Simulation summary

Calculations on a Ga atom (bonded to 4 O; 2.63 Å from the defect) at an O vacancy holding two H (charge +2; as one H on metal and a hydroxyl; the missing O was bonded to 4 Ga; nearest metals Ga at 1.8 Å, Ga at 2.1 Å, Ga at 2.2 Å, Ga at 2.4 Å and Ga at 3.3 Å) in Ga$_2$O$_3$ in the amorphous phase with r2SCAN (remark: such values missed their lab check; a learned potential made the glass) yield a ⁷¹Ga quadrupolar coupling constant C_Q of 38.7 MHz and an EFG tensor asymmetry of 0.24.
Calculations on a Ga atom (bonded to 4 O; 3.38 Å from the defect) at interstitial H (charge +1; as a hydroxyl; nearest metals In at 2.8 Å, Zn at 2.9 Å, In at 3.0 Å, Zn at 3.0 Å and In at 3.1 Å) in low-density amorphous InGaZnO$_4$ (5.24 g/cm³) with HSE06 on r2SCAN geometries (remark: such values missed their lab check; a learned potential made the glass; includes a lasting rearrangement of the glass) yield a ⁷¹Ga quadrupolar coupling constant C_Q of 18.3 MHz.
Calculations on a Ga atom (bonded to 5 O; 2.98 Å from the defect) at interstitial H (charge -1; as a hydroxyl; nearest metals Zn at 2.3 Å, Ga at 2.4 Å, Zn at 2.9 Å, In at 2.9 Å and Ga at 3.0 Å) in amorphous indium gallium zinc oxide with an atomic ratio of In:Ga:Zn = 1:2:1 with r2SCAN (remark: such values missed their lab check; a learned potential made the glass; metals trap two of the electrons, and in HSE06 such forms are almost never as stable as charge +1; includes a lasting rearrangement of the glass) yield a ⁷¹Ga quadrupolar coupling constant C_Q of -11.6 MHz and an EFG tensor asymmetry of 0.46.
Calculations on a Ga atom (bonded to 4 O; to 5 O without the defect; 2.32 Å from the defect) at an O vacancy (charge +2; the missing O was bonded to 3 Ga; nearest metals Ga at 2.3 Å, Ga at 2.6 Å, Ga at 2.8 Å, Ga at 2.8 Å and Zn at 2.9 Å) in amorphous indium gallium zinc oxide with an atomic ratio of In:Ga:Zn = 1:3:2 with r2SCAN (remark: such values missed their lab check; a learned potential made the glass) yield a ⁷¹Ga quadrupolar coupling constant C_Q of 21.8 MHz and an EFG tensor asymmetry of 0.50.
Calculations on a Ga atom (bonded to 5 O; to 4 O without the defect; 3.73 Å from the defect) at an O vacancy holding one H (charge -1; as H on metal; the missing O was bonded to 3 Ga; nearest metals Ga at 1.5 Å, Ga at 1.6 Å, Ga at 2.1 Å, Ga at 2.7 Å and Ga at 3.4 Å) in amorphous indium gallium zinc oxide with an atomic ratio of In:Ga:Zn = 1:4:1 with r2SCAN (remark: such values missed their lab check; a learned potential made the glass; metals trap two of the electrons, and in HSE06 such forms are almost never as stable as charge +1) yield a ⁷¹Ga quadrupolar coupling constant C_Q of -19.7 MHz and an EFG tensor asymmetry of 0.88.
With HSE06 on r2SCAN geometries, we obtain for a Ga atom (bonded to 4 O; 2.50 Å from the defect) at interstitial H (charge +1; as a hydroxyl; nearest metals Ga at 2.4 Å, Ga at 2.5 Å, Ga at 2.5 Å, Zn at 2.6 Å and Zn at 2.7 Å) in a-GaZnO (Ga:Zn = 1:1) (remark: such values missed their lab check; a learned potential made the glass; the sign means little, as η is near 1) a ⁷¹Ga quadrupolar coupling constant C_Q of 13.0 MHz.
Calculations on a Ga atom (bonded to 5 O; 3.63 Å from the defect) at interstitial H (charge -1; as H on metal; nearest metals Zn at 1.6 Å, In at 2.3 Å, In at 2.6 Å, Ga at 3.4 Å and In at 3.6 Å) in amorphous indium gallium zinc oxide with an atomic ratio of In:Ga:Zn = 2:2:1 with LAK on r2SCAN geometries (remark: such values missed their lab check; a learned potential made the glass; usually not the lowest form at this charge) yield a ⁷¹Ga quadrupolar coupling constant C_Q of -13.0 MHz.
Calculations on a Ga atom (bonded to 4 O; to 5 O without the defect; 2.62 Å from the defect) at interstitial H (charge -1; as H on metal; nearest metals In at 1.7 Å, Ga at 2.6 Å, Zn at 2.7 Å, Ga at 2.8 Å and Zn at 3.1 Å) in amorphous In-Ga-Zn oxide (In:Ga:Zn = 2:1:3) with HSE06 on r2SCAN geometries (remark: such values missed their lab check; a learned potential made the glass; usually not the lowest form at this charge; includes a lasting rearrangement of the glass) yield a ⁷¹Ga quadrupolar coupling constant C_Q of 18.1 MHz.